{"compound": "La3O3S", "space_group": "R-3", "method": "rMS-RPBEl", "remark": "doubtful: it includes the strain energy of another functional's geometry", "energy of formation [eV per atom]": -3.00}
{"compound": "BaNbO8P2", "space_group": "P-3m1", "method": "LAK", "remark": "doubtful: it includes the strain energy of another functional's geometry", "energy of formation [eV per atom]": -2.81}